Simulation summary

At the r2SCAN + T-matrix and Boltzmann transport level, nitrogen substituting for carbon in 4H-silicon carbide (4H polytype, hexagonal (h) C site, charge +1, no free-carrier scattering, 1e20 defects/cm³, averaged over directions) (remark: this method missed its lab check on dopants that give free carriers; the defect's scattering is probably a little low) shows a lattice thermal conductivity κL at 300 K including only the force-constant perturbation of the defect of 413 W/m-K. At the r2SCAN + T-matrix and Boltzmann transport level, Mo on C's site in C (space group Fd-3m) (charge +1, 1 unpaired electron, no free-carrier scattering, 1e20 defects/cm³) (remark: this method missed its lab check on dopants that give free carriers; leaves out scattering by the defect's spin or reorientation; rough, as its electronic state depends on the k-points) shows a kL (T = 300 K, boundary scattering length 20 nm) of 58.4 W/m-K, a kL (T = 300 K, boundary scattering length 100 nm) of 142 W/m-K and a kL (T = 300 K, boundary scattering length 1000 nm) of 233 W/m-K. According to PBEsol (partly with r2SCAN force constants) + T-matrix and Boltzmann transport, an interstitial sodium atom in 2H-aluminum nitride (charge +1, no free-carrier scattering, averaged over directions) (remark: the same calculation in r2SCAN missed its lab check on dopants that give free carriers; the defect's scattering is probably a little low) has a phononic thermal conductivity at 300 K with 1 × 10¹⁷ defects per cubic centimeter of 312 W/m-K, a κL at 300 K with 1 × 10¹⁸ defects/cm³ of 310 W/m-K, a kL (300 K, defect conc. 1e19 cm⁻³) of 286 W/m-K, a lattice thermal conductivity at 300 K for a defect concentration of 1 × 10²⁰ cm⁻³ of 191 W/m-K and a κph (T = 300 K, n_def = 1 × 10²¹ cm⁻³) of 79.2 W/m-K.